{"compound": "GaP", "space_group": "F-43m, #216", "system": "slip by 1/2[1-10] on (111), shuffle set, εxx = εyy = +2% with x and y in the slip plane", "method": "DFT (r2SCAN)", "remark": "not checked against measurements", "unstable stacking-fault energy, also relaxed sideways [mJ/m²]": 1503, "fractional slip displacement at the energy maximum, with lateral as well as normal relaxation": 0.5}
{"compound": "amorphous InGaZnO4 with a low mass density of 5.53 g cm⁻³", "system": "In atom (bonded to 5 O; to 6 O without the defect; 2.43 Å from the defect) at an O vacancy (charge +2; the missing O was bonded to 3 In and 1 Ga; nearest metals Ga at 2.1 Å, In at 2.4 Å, In at 2.4 Å, In at 2.6 Å and In at 3.1 Å)", "method": "DFT (r2SCAN)", "remark": "not checked against measurements; a learned potential made the glass; without the cell's charged background, about 0.2 eV higher per unit of positive charge; with the core hole its sign may differ", "initial-state chemical shift of the In 1s binding energy from its mean in the defect-free film [eV]": 0.31, "initial-state contribution to the In 1s binding energy shift, referenced to the same atom with no defect present [eV]": 0.27}
{"compound": "gas-phase dissociative electron attachment e⁻ + Si(CH2SiMe3)Cl3 → Si(CH2SiMe3)Cl2 + Cl⁻", "method": "ωB97M-V//ωB97X-D3(BJ)", "remark": "not checked against measurements", "0 K thermochemical limit for the reaction [eV]": 1.28}
{"compound": "trigonal Te", "system": "Cu_i defect, dopant-favourable growth limit, μ_Cu − μ_Cu(elemental) = -0.14 eV", "method": "r2SCAN+rVV10 with HSE06 band edges + a hydrogenic model with r2SCAN's band mass", "remark": "an unsure finite-size correction; a lower state may be missing; not checked against measurements", "defect formation energy at the valence band maximum (q = 0) [eV]": 1.11}
{"compound": "reaction of the NH2O⁻ anion with Si(GeH3)(OH)2–GeH3 (model compound for SiGe) that cleaves the Si–Ge linkage in water", "system": "3 additional explicit water molecules, 1 M etchant, associative mechanism", "method": "ωB97M-V/SMD//B3LYP-D4", "remark": "this method missed its lab check", "ΔE_elec of the reactant complex vs. separated reactants [kJ mol⁻¹]": -95.8, "electronic energy of the first transition state (Si–O bond formation with hydrogen transfer) with respect to the isolated reactants [kJ mol⁻¹]": -61.0, "electronic energy of INT1 (adduct) relative to the isolated reactants [kJ mol⁻¹]": -87.2, "second-step (Si–Ge bond scission) transition-state electronic energy relative to the reactants at infinite separation [kJ mol⁻¹]": -79.8, "Eel(INT2, bond cleaved, new group on the center) − Eel(separated reactants) [kJ mol⁻¹]": -106.2, "ΔE(TS3, H transfer) relative to isolated reactants [kJ mol⁻¹]": -83.7}
{"compound": "H2 on C2H5/Ru(0001) at a precoverage of 3.9 C2H5/nm²", "system": "simulation cell of 1.02 nm² in the surface plane", "method": "rev-vdW-DF2", "remark": "this method missed its lab check on clean surfaces; an adsorbed state may be short-lived", "adsorption energy E_ads (negative = bound) [eV]": -0.46}
{"compound": "CH3CCHC(ads) on CoSi2(110) with Co/Si termination", "method": "rev-vdW-DF2", "remark": "this method missed its lab check", "formation energy w.r.t. CH4(g) + H2(g) [eV]": 4.17}
{"compound": "anion dissociation (PO2Br⁻ → POBr⁻ + O, gas phase)", "method": "ωB97M-V//ωB97X-D3(BJ)", "remark": "not checked against measurements", "ΔE_diss(0 K) [eV]": 5.59}
{"compound": "Pd5CdP", "space_group": "P4/mmm, #123", "system": "r2SCAN-optimized geometry", "method": "PBEsol + Boltzmann transport with a constant mean free path", "remark": "not checked against measurements", "transverse Lorentz-force magnetoresistance Δρ/ρ (mean over three axes, B × MFP = 100 T nm) [%]": 1.4, "transverse Lorentz-force magnetoresistance Δρ/ρ (mean over three axes, B × MFP = 1000 T nm) [%]": 41, "longitudinal orbital MR (three-axis average, field × mean free path = 100 T nm) [%]": 0.63, "longitudinal orbital MR (three-axis average, field × mean free path = 1000 T nm) [%]": 15}
{"compound": "gaseous Zr(MeCp)", "system": "name: (methylcyclopentadienyl)zirconium", "method": "r2SCAN-D4//ωB97X-D3(BJ)", "remark": "not checked against measurements", "vertical photodetachment energy of the anion [eV]": 0.63}
{"compound": "bare (100)-oriented silicon surface with asymmetric dimers in a primitive (2×2) pattern", "system": "C atom (bonded to 3 H and N; one of 6 alike) of intact adsorbed SiH(NMe2)3, surface concentration Γ = 0.85 nm⁻²", "method": "r2SCAN ΔSCF on r2SCAN+rVV10 geometries", "remark": "not checked against measurements; at best metastable, as a reacted form is lower", "chemical shift ΔEb of the C 1s core level relative to C with 3 H and one N as bonded neighbours in an isolated HSi(NMe2)3 molecule [eV]": 1.54, "C 1s XPS binding energy shift due to initial-state effects, relative to C attached to 3 H and N in 3DMAS vapor [eV]": 2.65, "final-state (screening) part of the C 1s shift (relative to C bonded to 3 H and N in gaseous SiH(NMe2)3) [eV]": -1.11}
{"compound": "non-crystalline SiO2", "system": "reaction Si-O + NH3 → Si-NH2 + H-O of one molecule with one Si-O bond, attack at the Si of one SiO4 unit, 1.61 Å bond taken as typical, leaving O shared by 2 Si with a bridging angle of 158°", "method": "transition-state theory on r2SCAN+rVV10", "remark": "not checked against measurements; a learned potential made the glass; other bonds change too; includes the molecule's move from another atom, where it may react more easily; no tunnelling or back reaction", "log10 prefactor (s⁻¹, incl. ZPE term, 25 °C)": 14.9, "intrinsic rate constant at 400 °C with the molecule in place at the bond (log10 of the value in s⁻¹)": -3.8, "log10 prefactor (s⁻¹, incl. ZPE term, 400 °C)": 13.7, "intrinsic rate constant at 900 °C with the molecule in place at the bond (log10 of the value in s⁻¹)": 3.4, "log10 prefactor (s⁻¹, incl. ZPE term, 900 °C)": 13.4}
{"compound": "unsupported (001) nanosheet comprising 6 cationic layers of orthorhombic Pca21-HfO2", "system": "polar axis c, 1×2 cell, with 2 × (OH⁻ added on the positive face and H⁺ added on the negative face), doped with 1 La for Hf and 1 F for O per 52 Å² cell, dopants in the outermost cation layer at the polarization's positive face", "method": "LDA on r2SCAN+rVV10 geometries", "remark": "not checked against measurements", "solution energy (taking up hexagonal La2O3 and HF and giving off monoclinic HfO2 and H2O) [eV per La]": -2.382}
{"compound": "gas-phase dissociative ionization e⁻ + ZnEtF → ZnEt + F⁺ + 2 e⁻", "method": "CCSD(T)//ωB97X-D3(BJ)", "remark": "not checked against measurements", "0 K thermochemical limit for the reaction [eV]": 22.90}
{"compound": "F-adsorbed Al(110) (θ = 17.8 F/nm², initially adsorbate-free surface)", "system": "removal of one surface atom as AlF(g), lateral cell area of 0.90 nm²", "method": "r2SCAN+rVV10", "remark": "not checked against measurements; a rebuilt layer, which a real surface needn't reach; an upper bound", "E_removal (easiest site found, any ligands from the surface) [eV]": 4.12}
{"compound": "interstitial O in amorphous In-Ga-Zn oxide (In:Ga:Zn = 3:1:2)", "system": "at a site where it rests at charge 0 as a peroxide ion, with O bonded to In at 2.15 Å, In at 2.17 Å, and O bonded to Zn at 2.00 Å, In at 2.26 Å, Fermi level at the conduction band minimum, against ½O2", "method": "DD-PBE0", "remark": "a learned potential made the glass; not checked against measurements, and a related check on crystals missed; one site in one model", "formation energy at charge 0 [eV]": 1.20, "formation energy at charge -2 [eV]": -1.23}